DFT results

Li4CuAsBrCl (Imm2) / r²SCAN+D3(BJ) / hole mass (harmonic mean over directions): 0.915 m_e
PbMg3Zn2Se6 (Cm) / HLE16 / hole mass (harmonic mean over directions): 1.720 m_e
RbK2ScBr6 (R3) / rev-vdW-DF2 (remark: doubtful) / hole mass (harmonic mean over directions): 7.808 m_e
Fr4Na4TeSe3 (I4mm) / r²SCAN+D4 / hole mass (harmonic mean over directions): 1.077 m_e
GaPS2TeSe (P1) / r2SCAN / hole mass (harmonic mean over directions): 0.698 m_e
Zn2HfSnO6 (P21/c) / TASK (remark: doubtful) / hole mass (harmonic mean over directions): 1.709 m_e
SrYScTe4 (P2/m) / GAM / hole mass (harmonic mean over directions): 0.373 m_e / shear modulus (Hill average): 17.40 GPa / Young's modulus (Hill average): 43.36 GPa / highest zone-centre vibration of the computed cell: 196.5 cm⁻¹ / energy of mixing from SrY2Te4 and SrSc2Te4 in the P2/m structure: -0.584 meV/atom / Poisson's ratio (Hill average): 0.246
SrBiS2Cl (C2/m) / EV93 / hole mass (harmonic mean over directions): 2.770 m_e
Ga2BAs2Sb (Imm2) / r2SCAN / hole mass (harmonic mean over directions): 0.141 m_e
Al4InP3Se3 (Pmm2) / r2SCAN / hole mass (harmonic mean over directions): 0.930 m_e
CaS3 (Aea2) / HSE06 / hole mass (harmonic mean over directions): 0.709 m_e
MgAs2 (I4122) / TASK / hole mass (harmonic mean over directions): 0.423 m_e
BaSrMo2O8 (I-4m2) / PBEsol (remark: doubtful) / hole mass (harmonic mean over directions): 2.433 m_e
LaYCu2O2Te2 (P4mm) / r2SCAN / hole mass (harmonic mean over directions): 0.466 m_e / elastic constant C11: 158.0 GPa / elastic constant C12: 43.27 GPa / elastic constant C13: 52.22 GPa / elastic constant C33: 94.95 GPa
In4SnO8 (C2/m) / LDA (remark: doubtful) / hole mass (harmonic mean over directions): 3.585 m_e
Mg2V2IBr7 (Cm) / HSE06+D3(BJ) (remark: not the ground state) / hole mass (harmonic mean over directions): 2.080 m_e / shear modulus (Hill average): 14.27 GPa / Young's modulus (Hill average): 35.89 GPa / highest zone-centre vibration of the computed cell: 289.5 cm⁻¹ / largest spin moment on one atom: 2.707 μB / energy of mixing from MgVI4 and MgVBr4 in the P2/m structure: 6.446 meV/atom
Cs2InGaH4 (Amm2) / PBEsol / hole mass (harmonic mean over directions): 0.234 m_e / shear modulus (Hill average): 7.50 GPa / Young's modulus (Hill average): 19.60 GPa / Poisson's ratio (Hill average): 0.306 / longitudinal speed of sound in a polycrystal: 2.586 km/s
Li2BeSnS4 (I-4) / PBEsol+D3 / hole mass (harmonic mean over directions): 0.612 m_e
Ag2Al2SeS3 (C2) / rMS-RPBEl (remark: doubtful) / hole mass (harmonic mean over directions): 0.822 m_e
Sr2CaBN3 (P4/mmm) / BEEF-vdW / hole mass (harmonic mean over directions): 0.676 m_e
Li2YO6I (R-3) / PBEsol (remark: doubtful) / hole mass (harmonic mean over directions): 2.610 m_e
BaAl2Se4 (I422) / PBEsol / hole mass (harmonic mean over directions): 0.567 m_e / shear modulus (Hill average): 18.78 GPa / Young's modulus (Hill average): 47.08 GPa / elastic constant C11: 49.23 GPa / elastic constant C12: 18.35 GPa
ScHfNO2 (I212121) / r2SCAN / hole mass (harmonic mean over directions): 0.951 m_e
YSc2In3S6 (C2/m) / LDA / hole mass (harmonic mean over directions): 0.278 m_e